formula	space group	case	theory	total spin-up minus spin-down population of the Cl atoms [electrons]	total spin-up minus spin-down population of the Ga atoms [electrons]	total spin-up minus spin-down population of the O atoms [electrons]	total spin-up minus spin-down population of the Zn atoms [electrons]
β-Ga2O3	No. 12	Cl on the O site next to Zn on the Ga site, charge +1, spin 1/2, on the Ga site with 4 O at a mean 1.84 Å and the O site with 3 Ga at a mean 1.91 Å, about C1 symmetry	DD-PBE0 on HSE06 geometries	0.00	-0.02	1.02	0.00